DFT results

Task: estimate the r2SCAN+rVV10 result for C10H8CdN2O4S (#113).
Answer: CBM effective mass 8.40 m0